Calculated properties

compound	case	method	remark	result
non-crystalline In-Ga oxide of metal composition In:Ga = 1:5	Ga atom (bonded to 5 O; 2.64 Å from the defect) at interstitial H (charge +1; as a hydroxyl; nearest metals Ga at 2.3 Å, Ga at 2.6 Å, Ga at 2.6 Å, Ga at 2.7 Å and Ga at 2.9 Å)	HSE06 on r²SCAN geometries	such values missed their lab check; a learned potential made the glass	nuclear quadrupole coupling constant C_Q of ⁷¹Ga -16.7 MHz
a-InGaZnO4 model prepared by cooling at 270 K/ps	Ga atom (bonded to 4 O; 3.75 Å from the defect) at an O vacancy (charge +2; the missing O was bonded to 3 In and 1 Ga; nearest metals In at 2.0 Å, In at 2.2 Å, Ga at 2.8 Å, In at 2.8 Å and In at 3.5 Å)	HSE06 on r²SCAN geometries	such values missed their lab check; a learned potential made the glass; the structure isn't a minimum in HSE06; includes a lasting rearrangement of the glass	nuclear quadrupole coupling constant C_Q of ⁷¹Ga -9.3 MHz
non-crystalline Ga-Zn oxide of metal composition Ga:Zn = 2:1	Ga atom (bonded to 4 O; 3.86 Å from the defect) at an O vacancy holding two H (charge 0; as two H on metals; the missing O was bonded to 3 Ga; nearest metals Ga at 1.9 Å, Ga at 2.0 Å, Ga at 2.4 Å, Ga at 3.3 Å and Ga at 3.4 Å)	HSE06 on r²SCAN geometries	such values missed their lab check; a learned potential made the glass	nuclear quadrupole coupling constant C_Q of ⁷¹Ga -29.0 MHz
amorphous phase of In-Ga-Zn-O with 1:3:2 cation stoichiometry	Ga atom (neighbours O at 1.80, 1.82 and 1.85 Å; H at 1.67 Å; nearest metal Ga at 2.83 Å; 1.67 Å from the defect) at an O vacancy holding one H (charge +1; as H on metal; the missing O was bonded to 2 Ga and 1 Zn; nearest metals Ga at 2.0 Å, Ga at 2.0 Å, Zn at 2.9 Å, Ga at 3.2 Å and Ga at 3.3 Å)	DFT-r2SCAN	such values missed their lab check; a learned potential made the glass	nuclear quadrupole coupling constant C_Q of ⁷¹Ga 15.1 MHz; quadrupolar asymmetry 0.87
amorphous In-Ga oxide (In:Ga = 1:1)	Ga atom (bonded to 4 O; 3.58 Å from the defect) at an O vacancy (charge 0; the missing O was bonded to 1 In and 2 Ga; nearest metals Ga at 1.5 Å, Ga at 1.6 Å, In at 2.3 Å, In at 3.5 Å and Ga at 3.6 Å)	DFT-r2SCAN	such values missed their lab check; a learned potential made the glass; includes a lasting rearrangement of the glass; the sign means little, as η is near 1	nuclear quadrupole coupling constant C_Q of ⁷¹Ga 14.9 MHz; quadrupolar asymmetry 0.95
non-crystalline Ga-Zn oxide of metal composition Ga:Zn = 5:1	Ga atom (bonded to 4 O; to 5 O without the defect; 2.03 Å from the defect) at an O vacancy holding one H (charge +1; as H on metal; the missing O was bonded to 3 Ga; nearest metals Ga at 1.8 Å, Ga at 2.0 Å, Ga at 2.0 Å, Zn at 3.2 Å and Ga at 3.4 Å)	LAK on r²SCAN geometries	such values missed their lab check; a learned potential made the glass; includes a lasting rearrangement of the glass	nuclear quadrupole coupling constant C_Q of ⁷¹Ga 19.1 MHz
amorphous phase of In-Ga-Zn-O with 2:2:1 cation stoichiometry	Ga atom (bonded to 4 O; 2.92 Å from the defect) at interstitial H (charge -1; as a hydroxyl; nearest metals Ga at 2.3 Å, In at 2.7 Å, Ga at 2.9 Å, In at 2.9 Å and Ga at 2.9 Å)	DFT-r2SCAN	such values missed their lab check; a learned potential made the glass; metals trap two of the electrons, and in HSE06 such forms are almost never as stable as charge +1	nuclear quadrupole coupling constant C_Q of ⁷¹Ga 12.6 MHz; quadrupolar asymmetry 0.54
amorphous form of Ga2O3	Ga atom (bonded to 4 O; 3.03 Å from the defect) at an O vacancy holding one H (charge +1; as H on metal; the missing O was bonded to 3 Ga; nearest metals Ga at 1.8 Å, Ga at 2.0 Å, Ga at 2.3 Å, Ga at 3.1 Å and Ga at 3.2 Å)	LAK on r²SCAN geometries	such values missed their lab check; a learned potential made the glass	nuclear quadrupole coupling constant C_Q of ⁷¹Ga 12.6 MHz
amorphous In-Ga-Zn oxide (In:Ga:Zn = 1:4:1)	Ga atom (bonded to 4 O at 1.81 to 1.89 Å) (the higher in coupling of 2 such), defect-free, quenched sample 2	DFT-r2SCAN	such values missed their lab check; a learned potential made the glass	nuclear quadrupole coupling constant C_Q of ⁷¹Ga 13.4 MHz; quadrupolar asymmetry 0.79
amorphous phase of In-Ga-Zn-O with 2:1:3 cation stoichiometry	Ga atom (bonded to 5 O at 1.87 to 2.08 Å), defect-free, quenched sample 1	HSE06 on r²SCAN geometries	such values missed their lab check; a learned potential made the glass	nuclear quadrupole coupling constant C_Q of ⁷¹Ga -11.1 MHz
amorphous phase of In-Ga-Zn-O with 2:1:1 cation stoichiometry	Ga atom (bonded to 4 O at 1.83 to 1.91 Å), defect-free, quenched sample 4	r²SCAN with semicore states	such values missed their lab check; a learned potential made the glass	nuclear quadrupole coupling constant C_Q of ⁷¹Ga 19.4 MHz
amorphous phase of In-Ga-Zn-O with 1:2:1 cation stoichiometry	Ga atom (bonded to 4 O at 1.79 to 1.94 Å), defect-free, quenched sample 4	DFT-r2SCAN	such values missed their lab check; a learned potential made the glass; the sign means little, as η is near 1	nuclear quadrupole coupling constant C_Q of ⁷¹Ga -19.7 MHz; quadrupolar asymmetry 0.91
amorphous In-Ga-Zn oxide (In:Ga:Zn = 5:1:3)	Ga atom (bonded to 5 O at 1.86 to 2.09 Å), defect-free, quenched sample 3	LAK on r²SCAN geometries	such values missed their lab check; a learned potential made the glass	nuclear quadrupole coupling constant C_Q of ⁷¹Ga -25.1 MHz
amorphous In-Ga-Zn oxide (In:Ga:Zn = 1:1:2)	Ga atom (bonded to 4 O at 1.82 to 1.86 Å), defect-free, quenched sample 1	HSE06 on r²SCAN geometries	such values missed their lab check; a learned potential made the glass	nuclear quadrupole coupling constant C_Q of ⁷¹Ga 11.7 MHz
amorphous phase of In-Ga-Zn-O with 3:1:2 cation stoichiometry	Ga atom (bonded to 4 O at 1.83 to 1.90 Å) (the lower in coupling of 2 such), defect-free, quenched sample 7	r²SCAN with semicore states	such values missed their lab check; a learned potential made the glass	nuclear quadrupole coupling constant C_Q of ⁷¹Ga 13.6 MHz